{"formula": "alpha-quartz O2Si", "sg": "P3221, #154", "case": "missing oxygen atom neighboring fluorine replacing oxygen, total spin moment of 0 μB in the +3 charge state and 1 μB in the +2 charge state, with a metastable structure in the +2 charge state", "xc": "HISS", "remark": "one charge is never the lowest (negative U); the pair isn't bound at some charges; an unsure charge correction; one vibration describes it poorly; other motions may carry the capture; from an extrapolated curve; such barriers missed their lab check, and real ones can be far lower", "hole capture barrier from Marcus theory (initial charge state +2) [eV]": 0.03}